r²SCAN+rVV10, without spin-orbit coupling, over all directions predicts that spinel zinc thioaluminate has an electron band mass of 0.43 mₑ.
HSE06 with spin-orbit coupling where it matters, over all directions gives c-Zr3N4 (I-43d) an electron band mass of 0.41 mₑ.
r²SCAN gives BiAsO3 (P21/m) an electron band mass of 0.60 mₑ.
HSE06 with spin-orbit coupling where it matters, over all directions gives bismuth titanate (I-43d) (carriers: electrons) an electron band mass of 4.21 mₑ.
HSE06 with spin-orbit coupling where it matters predicts that Na2Cd3Si3O10 (C2/c) has an electron band mass of 0.43 mₑ.
HSE06 with spin-orbit coupling where it matters, over all directions predicts that GeSiAs (R-3m) has an electron band mass of 0.29 mₑ.
HSE06 with spin-orbit coupling where it matters, over all directions gives 3R β-indium(III) selenide (carriers: both) an electron band mass of 0.21 mₑ. Experimentally, In2Se3 (phase not stated) has an electron mass of 0.24 m_e.
HSE06 with spin-orbit coupling where it matters, over all directions predicts that ZnBe2Te3 (Cc) has an electron band mass of 0.41 mₑ.
HSE06 with spin-orbit coupling where it matters, over all directions predicts that wurtsalt ZnZrN2 (P3m1) has an electron band mass of 1.17 mₑ.
HSE06 with spin-orbit coupling where it matters, over all directions gives LiCa2SbO (P4/mmm) an electron band mass of 0.20 mₑ.
r²SCAN+rVV10, without spin-orbit coupling, over all directions gives KNbS2 (P63/mmc) an electron band mass of 0.91 mₑ.
HSE06 with spin-orbit coupling where it matters, over all directions gives YIn11N12 (Cm) (carriers: electrons) an electron band mass of 0.12 mₑ.
HSE06 with spin-orbit coupling where it matters, over all directions gives Li2CaSnS4 (I-42m) an electron band mass of 0.55 mₑ.
r²SCAN gives Zr3SnO8 (P2) an electron band mass of 1.26 mₑ.
r²SCAN, without spin-orbit coupling, over all directions gives Ra2PbTiO6 (Amm2) an electron band mass of 0.52 mₑ.
HSE06 with spin-orbit coupling where it matters, over all directions predicts that K2NbSbO6 (Fm-3m) (carriers: electrons) has an electron band mass of 0.35 mₑ.
r²SCAN, without spin-orbit coupling, over all directions predicts that LiSb3O8 (P21/c) has an electron band mass of 0.33 mₑ.
HSE06 with spin-orbit coupling where it matters gives Sr6HoSc(BO3)6 (R-3) (remark: without spin-orbit coupling) an electron band mass of 1.02 mₑ.
HSE06 with spin-orbit coupling where it matters, over all directions predicts that Ga5AsN6 (Cmc21) (carriers: electrons) has an electron band mass of 0.65 mₑ.
HSE06 with spin-orbit coupling where it matters, over all directions predicts that Lu4C3 (I-43d) (carriers: electrons) has an electron band mass of 0.30 mₑ.
r²SCAN+rVV10, without spin-orbit coupling, over all directions predicts that GeSiAs2 (R3m) has an electron band mass of 0.28 mₑ.
HSE06 with spin-orbit coupling where it matters, over all directions predicts that GaAlGe2Si4Te2 (R3m) has an electron band mass of 0.38 mₑ.
r²SCAN, without spin-orbit coupling, over all directions predicts that bismuth tungstate (Pbcn) has an electron band mass of 2.61 mₑ.
HSE06 with spin-orbit coupling where it matters, over all directions gives CuPS (P31) (carriers: electrons) an electron band mass of 0.55 mₑ.